compound, symmetry, case, functional, remark, O 1s binding energy shift relative to defect-free bulk in the initial-state approximation (single atom 3.2 Å from the defect centre) [eV], O 1s binding energy shift relative to defect-free bulk in the initial-state approximation (single atom 3.3 Å from the defect centre) [eV], O 1s binding energy shift relative to defect-free bulk in the initial-state approximation (single atom 3.5 Å from the defect centre) [eV]
monoclinic HfO2, P21/c, "N on O's site next to interstitial H, charge 0, on the O site with 3 Hf at 2.04 to 2.14 Å", r²SCAN, such values missed their lab check, 0.02, 0.06, 0.07